Calculated properties

Q: What does HSE06 give for nitrogen at an interstitial site in In4AsP3 (space group P-43m, no. 215) (chemically ordered alloy)?
A: The d_min(N–P), q = 0 is 1.62 Å.